Calculated properties

compound	space group	case	method	result
V4W	I4/m	-	PET-OMat-S (machine-learned potential)	elastic constant C44 19.39 GPa; Poisson's ratio (Hill average) 0.426; longitudinal speed of sound in a polycrystal 4.968 km/s; transverse speed of sound in a polycrystal 1.787 km/s; elastic Debye temperature 250.8 K
Co2NiSiGe	P-6m2	at 12 GPa	DFT (PBEsol)	resistivity from phonons at 300 K (in the basal plane) 10.74 μΩ cm; resistivity from phonons at 300 K (along c) 19.53 μΩ cm; electron-phonon coupling constant λ 0.195; electrons' mean free path at 300 K 8.922 nm
Zn3SeTe2	Imm2	-	HISS	computed band gap 2.46 eV
In4AgNi	P4/mmm	at 6 GPa	r2SCAN meta-GGA	lowest optical phonon at the zone centre (negative if imaginary) 84.45 cm⁻¹